BaRa3Si2O4 (P2_1/m) (no spin) was studied in DFT-r2SCAN, where its density equals 6.43 g/cm³ and its cohesive energy equals 5.01 eV/atom.
TlPb3BiO5 (P4/nmm) was studied in r2SCAN+rVV10, where its density equals 9.34 g/cm³, its energy above competing phases equals 37 meV/atom and its cohesive energy equals 4.02 eV/atom.
Within DFT-r2SCAN, Mo3Nb2K4O16 (Fmm2) is found to have a density of 4.52 g/cm³, an energy above competing phases of 74 meV/atom and a cohesive energy of 5.52 eV/atom.
ZnLi2O2 (C2) was studied in DFT-r2SCAN, where its density equals 3.77 g/cm³ and its cohesive energy equals 3.79 eV/atom.
Within DFT-r2SCAN, PbTl4O3 (R3m) is found to have a density of 9.49 g/cm³.
SnCs2As2 (Ibam) was studied in DFT-PBE, where its density equals 4.25 g/cm³, its energy above competing phases equals -40 meV/atom and its cohesive energy equals 2.56 eV/atom.
PbAgF8 (P2_1/c) was studied in DFT-PBE, where its density equals 4.31 g/cm³, its energy above competing phases equals 21 meV/atom, its cohesive energy equals 2.78 eV/atom and its states at Fermi level equals 0.53 per eV per atom.
Mn3Li4O8 (F222) was studied in r2SCAN+U, where its density equals 4.12 g/cm³ and its energy above competing phases equals 66 meV/atom.
NiReO4 (Cmmm) was studied in r2SCAN+U, where its density equals 8.07 g/cm³ and its energy above competing phases equals 45 meV/atom.
Within r2SCAN+rVV10, Ag2Au4S3 (Pnn2) is found to have a density of 9.13 g/cm³, an energy above competing phases of 19 meV/atom and a cohesive energy of 3.50 eV/atom.
Within DFT-r2SCAN, VZnO3 (Pnma) is found to have a density of 4.74 g/cm³, an energy above competing phases of 36 meV/atom and a cohesive energy of 5.14 eV/atom.
Y3GdO6 (P-1) was studied in DFT-PBE, where its density equals 5.61 g/cm³, its energy above competing phases equals 24 meV/atom and its cohesive energy equals 7.02 eV/atom.
FeLiSiO4 (Pc) was studied in r2SCAN+U+rVV10, where its density equals 3.10 g/cm³ and its energy above competing phases equals 86 meV/atom.
Pt4LaB (P6/mmm) was studied in DFT-PBE, where its density equals 15.13 g/cm³, its energy above competing phases equals -29 meV/atom, its cohesive energy equals 6.25 eV/atom and its states at Fermi level equals 0.30 per eV per atom.
LiNaCO3 (P-6) was studied in DFT-r2SCAN, where its density equals 2.32 g/cm³, its energy above competing phases equals -2 meV/atom and its cohesive energy equals 5.08 eV/atom.
TcO2 (P4_2/mnm) was studied in DFT-r2SCAN, where its density equals 6.50 g/cm³, its cohesive energy equals 5.65 eV/atom and its states at Fermi level equals 0.082 per eV per atom. As measured, TcO2 (P21/c) has a density of 6.9 g/cm³.
KAgO2 (Pmmm) was studied in DFT-r2SCAN, where its density equals 4.75 g/cm³, its energy above competing phases equals -49 meV/atom and its cohesive energy equals 3.13 eV/atom.
Within r2SCAN+U, CoCr2O6 (P42/mnm) is found to have a density of 5.22 g/cm³, an energy above competing phases of 69 meV/atom and a states at Fermi level of 0.14 per eV per atom.
CoThH4 (P2_1/m) was studied in DFT-r2SCAN, where its density equals 8.75 g/cm³, its energy above competing phases equals 20 meV/atom, its cohesive energy equals 3.77 eV/atom and its states at Fermi level equals 0.06 per eV per atom.
RbBF4 (I4_1/amd) was studied in DFT-PBE, where its density equals 2.95 g/cm³ and its cohesive energy equals 4.96 eV/atom.
VUN3 (Pnma) was studied in DFT-PBE, where its density equals 10.06 g/cm³, its energy above competing phases equals 136 meV/atom, its cohesive energy equals 6.62 eV/atom and its states at Fermi level equals 0.63 per eV per atom.
Within DFT-r2SCAN, Ba2P2S6 (P21/c) is found to have a density of 3.32 g/cm³, an energy above competing phases of -67 meV/atom and a cohesive energy of 4.25 eV/atom.
Ce3Te (Pm-3m) was studied in DFT-PBE, where its density equals 8.57 g/cm³, its energy above competing phases equals 75 meV/atom, its cohesive energy equals 4.50 eV/atom and its states at Fermi level equals 2.11 per eV per atom.
Within DFT-r2SCAN, NaTl2LuF6 (Fm-3m) is found to have a density of 7.16 g/cm³, an energy above competing phases of 19 meV/atom and a cohesive energy of 4.57 eV/atom.
NiC4N4H4 (C2/m) was studied in r2SCAN+rVV10, where its density equals 1.69 g/cm³, its energy above competing phases equals 143 meV/atom, its cohesive energy equals 4.98 eV/atom and its states at Fermi level equals 0.11 per eV per atom.
MnMg2H7 (Pmn2_1) was studied in DFT-r2SCAN, where its density equals 2.52 g/cm³, its energy above competing phases equals -8 meV/atom and its cohesive energy equals 2.52 eV/atom.
Within DFT-r2SCAN, melilite-type CuBa2Ge2O7 is found to have a density of 5.03 g/cm³, an energy above competing phases of 27 meV/atom and a cohesive energy of 5.15 eV/atom.
Within vdW-DF3-opt2, AgHg2AuO4 (P-1) is found to have a density of 10.45 g/cm³ and an energy above competing phases of 24 meV/atom.
Within r2SCAN+U, Co4O9P2Cl (P-1) is found to have a density of 4.06 g/cm³ and an energy above competing phases of 23 meV/atom.
Cu3Ra2O4Br2 (I4/mmm) was studied in rev-vdW-DF2, where its density equals 5.95 g/cm³, its energy above competing phases equals 9 meV/atom and its states at Fermi level equals 0.25 per eV per atom.
Within DFT-r2SCAN, Ni4BaSe6 (C2/m) is found to have a density of 5.70 g/cm³, an energy above competing phases of 77 meV/atom and a cohesive energy of 3.91 eV/atom.
Al5W6Ta4 (Cmmm) was studied in DFT-PBE, where its density equals 13.51 g/cm³, its energy above competing phases equals 62 meV/atom, its cohesive energy equals 6.80 eV/atom and its states at Fermi level equals 0.64 per eV per atom.